Formula & Symmetry & Case & expt. & Theory & Remark & Result \\
\hline
Ca1 Mg40 N32 Zn7 & Imm2 & - & - & r2SCANh & - & ΔH$_f$ -0.7 eV/atom \\
Co5 Fe6 Mn1 & Cmmm & (110) surface plane & - & r²SCAN & - & surface energy σ 2.6 J/m^2 \\
Pu2 Tl3 & I4/mmm & - & - & r²SCAN & - & density 13.10 g/cm^3; energy above the lowest-energy combination of other phases 42 meV atom⁻¹; cohesion energy 2.75 eV/atom; electronic DOS g(E$_F$) 1.13 per eV per atom \\
Fe3Al2Si3 & P-1 & interstitial Cu & - & the study of a defect (r2SCAN, against HSE06's band edges) & - & E$_f$(defect) at E$_F$ = (E$_V$ + E$_C$)/2 for the most favorable chemical potentials 2.08 eV; formation energy of the interstitial with the Fermi level at midgap, referenced to the pure element 1.86 eV \\
Ru2TiSi & Fm-3m & (110) surface & - & r²SCAN & on (110), next to Ru and Ti & final-state energy for H$_2$O dissociation onto adjacent sites (r2SCAN) -1.63 eV \\
Be1 Ge1 N2 & Pna2$_1$ & - & - & HSE06 with spin-orbit coupling where it matters, at 300 K & - & HSE06 density-of-states hole mass m$_{dh}$ 1.46 m0 \\
Ir4 Rh1 & I4/m & (110) surface plane & - & r²SCAN & - & surface energy σ 3.1 J/m^2 \\
Mo16CoNi31 & Fmm2 & - & - & r²SCAN & - & V/N 12 Å3/atom \\
Ge1 Mg2 O4 & Fd$\bar{3}$m & Ga$_\text{i}$ defect & - & r2SCAN, against HSE06's band edges & - & ionisation energy of the defect's deepest level with respect to the closer band edge 2.36 eV \\
Si2 Zr3 & P4/mbm & - & - & r²SCAN & - & net magnetic moment μ 0.0 μB per atom \\
Cu1 Na4 O3 & Cc & - & - & HSE06 & - & calculated direct gap E$_g$^dir 2.82 eV; density 2.90 g/cm^3; energy above the lowest-energy combination of other phases 12 meV atom⁻¹ \\
Bi1 Pd6 Tm1 & Fm$\bar{3}$m & (111) surface plane, sites: 2 & - & RPA, on RPBE's structures & - & H adsorption energy (RPA) -0.57 eV; CO adsorption energy E$_{ads}$ calculated within the random-phase approximation (RPA) -1.11 eV; E$_{ads}$(H) − E$_{ads}$(CO) (RPA) 0.54 eV \\
Al4 Fe1 Rh3 & P4/mmm & - & - & r²SCAN & the magnetic order is undecided & max. atomic moment 1.98 Bohr magnetons; magnetic polarization J 0.06 T; absolute DOS spin polarization at E$_F$ 2 %; magnetic energy difference ΔE = E$_{other}$ − E$_{FM}$ (lowest-energy other order) -7 meV per magnetic atom \\
Ba1 Cd7 Hg16 Mg8 S32 & I$\bar{4}$2m & (001) surface plane & - & r²SCAN & may be polar & surface energy σ 0.9 J/m^2 \\
NiRhP6 & C2/m & - & - & r²SCAN & - & compression modulus 138 GPa \\
Bi1 O1 Sc3 & Pm$\bar{3}$m & - & - & r2SCANh & the magnetic order is undecided & max. atomic moment 0.55 Bohr magnetons; magnetic polarization J 0.47 T; magnetic energy difference ΔE = E$_{other}$ − E$_{FM}$ (lowest-energy other order) 18 meV per magnetic atom \\
Ag3 Ge1 S4 & I$\bar{4}$2m & - & - & r2SCAN+rVV10 & - & compression modulus 67 GPa \\
Mg8 O32 P8 Sc1 Sr3 & P3 & - & - & PBE0 & the magnetic order is undecided & max. atomic moment 0.56 Bohr magnetons; magnetic polarization J 0.02 T \\
As5 Ba2 Cs1 & Cmc2$_1$ & H$_\text{i}$ defect & - & the study of a defect in DD-RSH-CAM (with r2SCAN+rVV10's lattice and size correction) & - & depth of the defect donor level below the conduction band edge (DD-RSH-CAM functional) 0.69 eV; acceptor charge transition level (CTL) of the defect above E$_V$ in DD-RSH-CAM 0.41 eV; depth of the deepest CTL from the closest band edge (DD-RSH-CAM functional) 0.41 eV; formation energy of interstitial H⁺ with the Fermi level at the valence band maximum (DD-RSH-CAM, H$_2$ gas reference) 0.98 eV \\
AlTaO4 & Pbcn & (001) surface & - & r²SCAN & - & semilocal EA 4.23 eV; semilocal IP 8.12 eV \\
ordered In$_{0.75}$Ga$_{0.25}$Sb & P$\bar{4}$3m & - & - & HSE06+D3 & - & calculated direct gap E$_g$^dir 0.64 eV; calculated E$_g$^SOC 0.38 eV; density 5.87 g/cm^3; energy above the lowest-energy combination of other phases 12 meV atom⁻¹ \\
Ga1 In1 Sn1 Te1 & Cc & - & - & r2SCAN+rVV10 & - & V/N 33 Å3/atom \\
SrIn & Fdd2 & - & - & r²SCAN & - & V/N 34 Å3/atom \\
Hf5 N2 & C2/c & (112) surface plane & - & r²SCAN & - & surface energy σ 2.1 J/m^2 \\
Au2 Bi4 Ra1 & P4$_2$/mnm & (201) surface plane & - & r2SCAN+rVV10 & perhaps lowered by a distortion & surface energy σ 0.5 J/m^2 \\
Ga2 O3 & Pbcn & - & Ga2 O3 (β): band gap = 4.6 eV (bulk sample, REELS) & HSE06 & - & calculated electronic band gap 4.3 eV \\
C1 V4 & I4$_1$/amd & Cl$_\text{i}$ defect & - & r²SCAN & - & binding energy of a single interstitial Cl atom -2.06 eV; partial atomic volume of a single added Cl atom 10.8 Å³; net cell magnetic moment change ΔM for one added Cl atom 0.00 Bohr magnetons \\
C3 Cr2 Hf2 & C2/m & - & - & r²SCAN & - & net magnetic moment μ 0.0 μB per atom \\
Y2RhGa & Fm-3m & - & - & r²SCAN & - & compression modulus 92 GPa \\
Ba3 O5 Ti1 & I4/mcm & - & - & r2SCAN+rVV10 & - & G-modulus 41 GPa; tensile modulus 104 GPa \\
rhombohedral Al$_4$C$_3$ & - & - & density = 2.99 g/cm³ (hexagonal) & r²SCAN & - & density 2.98 g/cm^3; cohesion energy 5.54 eV/atom \\
Bi12 Co1 In3 O28 & C2 & (201) surface plane, non-spin-polarized & - & r²SCAN & perhaps lowered by a distortion & surface energy σ 0.8 J/m^2 \\